Calculated properties

Task: estimate the HSE06 result for S on Si's site next to interstitial N in diamond cubic Si [Fd-3m] (charge 0, spin 1/2, about Cs symmetry, nucleus: Si with 1 S at 2.30 Å and 3 Si at 2.34 to 2.35 Å, 3.9 Å from the atom with the most spin) (remark: the cell is far too small for this state; the isotropic part lacks core polarization).
Answer: smallest-magnitude principal value of the ²⁹Si hyperfine tensor -14.4 MHz, ²⁹Si A-tensor principal component of second-largest magnitude -14.4 MHz and largest-magnitude principal value of the ²⁹Si hyperfine tensor -34.6 MHz

Q: What does HSE06 give for the O–Si complex (Oᵢ–Si(C)) in 4H-CSi (4H polytype, charge +1, spin 1/2, on the quasi-cubic site of C, about C1 symmetry, nucleus: Si with 4 C at 1.87 to 1.89 Å, 4.63 Å from the atom with the most spin) (remark: this charge is never the stable one; the isotropic part lacks core polarization)?
A: The smallest-magnitude principal value of the ²⁹Si hyperfine tensor is -43.5 MHz, the ²⁹Si A-tensor principal component of second-largest magnitude is -45.0 MHz and the largest-magnitude principal value of the ²⁹Si hyperfine tensor is -65.4 MHz.

Task: estimate the HSE06 result for a Cr atom occupying a Si lattice site (Cr(Si)) in sinoite (N₂OSi₂) (charge +1, spin 1/2, about C1 symmetry, nucleus: Si with 1 O at 1.61 Å and 3 N at 1.71 to 1.75 Å, 3.12 Å from the atom with the most spin) (remark: the isotropic part lacks core polarization).
Answer: smallest-magnitude principal value of the ²⁹Si hyperfine tensor -19.2 MHz, ²⁹Si A-tensor principal component of second-largest magnitude -19.6 MHz and largest-magnitude principal value of the ²⁹Si hyperfine tensor -24.5 MHz